- Mg3Be8Al6Ge2N16 [P-3m1]: r2SCAN modulus of rigidity (G) 135 GPa, Young's modulus 327 GPa
- GaHg$_2$Sn [I-42d], face: (0 0 1): a learned potential, on slabs that it relaxed and DFT didn't ⟨γ⟩_Wulff (MLIP-relaxed slabs, not DFT-relaxed) 0.55 J m-2, surface area share of the dominant form in the equilibrium morphology (slabs relaxed by ML potential, not DFT) 41 %, flatness of the Wulff construction from slabs optimized with a machine-learned interatomic potential and not with DFT 1, elongation of the Wulff construction from slabs optimized with a machine learning interatomic potential but not with DFT 1, ECS sphericity from MLFF-relaxed slabs without DFT relaxation 0.95, area fraction of {001} facets in the Wulff shape (MLIP-relaxed slabs, no DFT relaxation) 12 %
- Cs$_2$Mg$_2$SeSi [Pmma]: r2SCAN+rVV10 theoretical density 3.73 g/cm3, E$_{compound}$ − E$_{competing}$ phases 94 meV atom⁻¹, E$_{coh}$ 2.78 eV/atom
- GaLu$_5$Te$_4$ [I4/m]: r2SCAN calculated E$_{gap}$ 0.00 eV
- BeCoP [Pnma]: r2SCAN average volume per atom 10.8 Å3/atom
- Ca2YAgAsBr5 [P-3m1]: r2SCAN+rVV10 heat of formation -1.88 eV/atom
- Lu6Zr13N20 [I4/m], (001) surface: r2SCAN surface formation energy 1.48 J m-2
- CaF$_6$Sn [P-31c]: r2SCAN+rVV10 average volume per atom 14.7 Å3/atom
- C$_4$NTi$_5$ [R-3m]: r2SCAN theoretical density 5.00 g/cm3, E$_{compound}$ − E$_{competing}$ phases 8 meV atom⁻¹, E$_{coh}$ 7.06 eV/atom, DOS(E$_F$) 0.20 per eV per atom
- BeAl2SnAs4 [I-4]: r2SCAN+rVV10 theoretical density 4.46 g/cm3, E$_{compound}$ − E$_{competing}$ phases 7 meV atom⁻¹, E$_{coh}$ 3.81 eV/atom
- N$_2$SrV [P4/nmm]: r2SCAN+rVV10 incompressibility 134 GPa
- wolframite InO$_4$Ta [P2/c], start: r²SCAN: G0W0 from r2SCAN G0W0-corrected r2SCAN minimum direct band gap 5.96 eV, energy difference between the lowest direct and fundamental quasiparticle gaps (G₀W₀, r²SCAN starting point) 0.22 eV